Simulation summary

At the r2SCAN+rVV10 level, PoS$_{2}$ (C2/m) shows an electron mass within layers of 0.40 m_e, an electron density of states mass of 1.4 m_e, an effective density of conduction states at 300 K of 4.2e+19 per cm³, a distance to the next conduction band of 0.45 eV, a hole mass of 0.35 m_e and a hole mass within layers of 0.26 m_e.

According to r2SCAN+U+rVV10, TiOI (Pmmn) has an electron mass within layers of 0.88 m_e, an electron density of states mass of 1.8 m_e, an effective density of conduction states at 300 K of 5.8e+19 per cm³, a distance to the next conduction band of its spin of 0.98 eV, a distance to the conduction bottom of the other spin of 0.70 eV and a hole mass of 3.2 m_e.

According to r2SCAN+rVV10, Co(C4H6N8)(N3)2 (P-1) has an electron mass within layers of 29 m_e, an electron density of states mass of 17 m_e, an effective density of conduction states at 300 K of 1.8e+21 per cm³, a distance to the next conduction band of its spin of 1.07 eV, a hole mass of 3.3 m_e and a hole mass within layers of 2.2 m_e.

At the r2SCAN+U+rVV10 level, Mn$_{2}$(TeO$_{3}$)Br$_{2}$ (P2$_{1}$/m) shows an electron mass within layers of 1.5 m_e, an electron density of states mass of 1.9 m_e, an effective density of conduction states at 300 K of 6.5e+19 per cm³, a distance to the next conduction band of its spin of 0.22 eV, a hole mass of 3.2 m_e and a hole mass within layers of 2.6 m_e.

At the r2SCAN+rVV10 level, CaPaCl6 (C2/m) shows an electron mass within layers of 4.5 m_e, an electron density of states mass of 6.4 m_e, an effective density of conduction states at 300 K of 4e+20 per cm³, a distance to the next conduction band of its spin of 0.03 eV, a distance to the conduction bottom of the other spin of 0.45 eV and a hole density of states mass of 21 m_e.

At the r2SCAN+rVV10 level, UO$_{2}$(SeO$_{3}$) (P2$_{1}$/m) shows an electron mass within layers of 28 m_e, an electron density of states mass of 24 m_e, an effective density of conduction states at 300 K of 3e+21 per cm³, a distance to the next conduction band of 0.00 eV, a hole mass of 3.0 m_e and a hole mass within layers of 2.6 m_e.

According to r2SCAN+rVV10, CdGa$_{2}$I$_{2}$Br$_{2}$ (C2/m) has an electron mass within layers of 0.70 m_e, an electron density of states mass of 1.7 m_e, an effective density of conduction states at 300 K of 5.5e+19 per cm³, a distance to the next conduction band of 1.11 eV, a hole mass of 0.86 m_e and a hole mass within layers of 0.84 m_e.

At the r2SCAN+rVV10 level, PuPS$_{4}$ (P-1) shows an electron mass within layers of 5.4 m_e, an electron density of states mass of 7.9 m_e, an effective density of conduction states at 300 K of 5.6e+20 per cm³, a distance to the next conduction band of its spin of 0.04 eV, a distance to the conduction bottom of the other spin of 0.97 eV and a hole mass of 17 m_e.

According to r2SCAN+rVV10, Zr$_{2}$SeS$_{3}$ (C2/m) has an electron mass within layers of 0.45 m_e, an electron density of states mass of 1.2 m_e, an effective density of conduction states at 300 K of 3.5e+19 per cm³, a distance to the next conduction band of 0.27 eV, a hole mass of 0.66 m_e and a hole mass within layers of 0.62 m_e.

At the r2SCAN+rVV10 level, AgBSe$_{2}$ (C2/m) shows an electron mass within layers of 0.31 m_e, an electron density of states mass of 0.49 m_e, an effective density of conduction states at 300 K of 8.5e+18 per cm³, a distance to the next conduction band of 1.34 eV, a hole mass of 0.69 m_e and a hole mass within layers of 0.70 m_e.

At the r2SCAN+rVV10 level, YSeCl (Pmmn) shows an electron mass within layers of 1.1 m_e, an electron density of states mass of 2.9 m_e, an effective density of conduction states at 300 K of 1.3e+20 per cm³, a distance to the next conduction band of 0.00 eV, a hole mass of 0.76 m_e and a hole mass within layers of 0.51 m_e.

At the r2SCAN+U+rVV10 level, FeAlO$_{2}$Cl$_{2}$ (Pmm2) shows an electron mass within layers of 1.8 m_e, an electron density of states mass of 8.4 m_e, an effective density of conduction states at 300 K of 6.1e+20 per cm³, a distance to the next conduction band of its spin of 0.47 eV, a hole mass of 1.4 m_e and a hole mass within layers of 0.95 m_e.